Computed values

Q: What does DFT (r2SCAN) give for Hf2Zr8MnSb5 (I422)?
A: The electrons per atom (filled shells, Sb 5s) is 1.4, the band centre from the Fermi level (filled shells, Sb 5s) is -10.41 eV, the electrons per atom (filled shells, Sb 5p) is 3.6 and the band centre from the Fermi level (filled shells, Sb 5p) is -3.82 eV.